| compound | symmetry | theory | bulk modulus [GPa] | lab value |
|---|---|---|---|---|
| TlIr3Sb2Te6 | C2/m | r²SCAN | 58 | - |
| rhombohedral Lu2O3 | R-3c, rhombohedral | r²SCAN | 165 | Lu2O3 (Mn2O3 type, Ia-3): bulk modulus 139.74 GPa (polycrystal, 293 K, adiabatic, 96% dense, resonance) |
| monoclinic InSbO4 | P2_1/c, monoclinic | r²SCAN | 190 | - |
| tetragonal Ti4N5 | I4/m, tetragonal | r²SCAN | 238 | - |